reaction Ti(CH3CH(CH2)CH3)I3* + H* → TiI3* + CH3CH(CH3)CH3* on Al-terminated γ-TiAl(110) by rev-vdW-DF2 (remark: a lower path, on which other bonds change too, may exist) -> breaking Ti-C bond distance at the TS 3.85 Å, d(C–H) at the transition state for the incipient bond 1.55 Å, imaginary frequency of the transition state (magnitude, rigid slab) 1362 cm-1, net Bader charge of the adsorbate at the transition state -1.51 e, zero-point energy correction to the forward activation energy -0.07 eV
the reaction Ti(CH2)(CH3)* → Ti(CH3)* + CH2* on Al-terminated Al3Ti(110) by rev-vdW-DF2 (remark: the saddle has no imaginary mode on a rigid slab) -> breaking Ti-C bond distance at the TS 3.40 Å, net Bader charge of the adsorbate at the transition state -0.85 e, zero-point energy correction to the forward activation energy -0.04 eV
reaction Ti(CH3)* + H* → Ti* + CH4* on Si-terminated TiSi(210) (axes b < c < a) by rev-vdW-DF2 (remark: the saddle is only one stage's, and another may be higher; DFT didn't follow the whole path) -> breaking Ti-C bond distance at the TS 2.10 Å, d(C–H) at the transition state for the incipient bond 1.46 Å, imaginary frequency of the transition state (magnitude, rigid slab) 862 cm-1, net Bader charge of the adsorbate at the transition state 0.61 e, zero-point energy correction to the forward activation energy -0.01 eV
Ti(CH3)(NH3)Cl3* → Ti(NH3)Cl3* + CH3* on N/Ti-terminated TiN(100) by rev-vdW-DF2 -> breaking Ti-C bond distance at the TS 3.63 Å, imaginary frequency of the transition state (magnitude, rigid slab) 242 cm-1, net Bader charge of the adsorbate at the transition state -0.85 e, zero-point energy correction to the forward activation energy -0.04 eV
reaction Ti(C6H6)2* → Ti(C6H6)* + C6H6* on Si-terminated C54-TiSi2(111) precovered with 17.6 Si per nm², slab area 1.82 × 10⁻¹⁴ cm² per cell by rev-vdW-DF2 (remark: the layer is metastable; DFT didn't follow the whole path) -> breaking Ti-C bond distance at the TS 2.34 Å, imaginary frequency of the transition state (magnitude, rigid slab) 110 cm-1, net Bader charge of the adsorbate at the transition state 0.72 e, zero-point energy correction to the forward activation energy -0.04 eV